[r2SCAN ΔSCF on r2SCAN+rVV10 geometries] hydroxylated (111)-oriented MgO slab with 13.1 bridged OH groups per nm², surface Mg atom (bonded to 5 O, and to F of the adsorbate; 1.1 Å below the adsorbate-free surface's top heavy atom; one of 3 alike) beside reacted CF2 (split into CHFO (with OH from the slab, with no bond to the surface) and F (on Mg)), surface concentration Γ = 1.09 nm⁻² (remark: its lab check passed, but had no case like this; other products may be lower): core-level Mg 2p3/2 binding-energy shift (relative to the substrate's own line) = 0.38 eV, initial-state part of the Mg 2p3/2 shift (relative to the substrate's own line) = 0.16 eV, final-state (screening) part of the Mg 2p3/2 shift (relative to the substrate's own line) = 0.22 eV